| crystal | theory | remark | result |
|---|---|---|---|
| film of Ca (110) on BaSiN2 (010) | r2SCAN+rVV10 | this method failed a lab check: work of separation | ideal work of separation (W_sep) 0.674 J/m² |
| I4/mmm Th2N2Te(101) on P42/mnm SnO2(110) | r2SCAN+rVV10 | - | ideal work of separation (W_sep) 1.33 J/m²; closest atomic contact across the interface 2.05 Å; interface dipole -2.46 eV |
| film of Ge2Sb2Te5 (0001) on hexagonal ZnS (0001)A [4H polytype] | r2SCAN+rVV10 | - | ideal work of separation (W_sep) 0.446 J/m²; closest atomic contact across the interface 2.55 Å; interface dipole 0.0495 eV |
| film of SrO (100) on zinc-blende BN (110), lattice match 2 | r2SCAN+rVV10 | - | ideal work of separation (W_sep) 1.14 J/m²; closest atomic contact across the interface 1.44 Å; interface dipole -2.38 eV |